DFT results

Calculations on the reaction Mo(C2H5)Br3* + H* → MoBr3* + C2H6* on Mo(110) with harmonic transition-state theory on RPBE//rev-vdW-DF2 (remark: a reactant or product has no intact minimum; further bonds break past the saddle) yield a log10 of the forward rate constant in s⁻¹ at 200 °C, per site at unit coverages of 3.6, a log10 of the forward rate constant in s⁻¹ at 300 °C, per site at unit coverages of 5.3 and a log10 of the forward rate constant in s⁻¹ at 400 °C, per site at unit coverages of 6.5.